DFT results

[r2SCAN+rVV10 with HSE06 band edges] Pmc21 ScAlN2(010) [wurtzite (10-10)] on F-43m BP(100): valence-band edge of ScAlN₂ above that of BP = -2.90 eV, conduction-band edge of ScAlN₂ above that of BP = -0.64 eV
[r2SCAN with HSE06 band edges] Pd3B on 6H-SiC(000-1) (remark: this method failed its lab check): ΦBn = 1.27 eV, ΦBp = 1.64 eV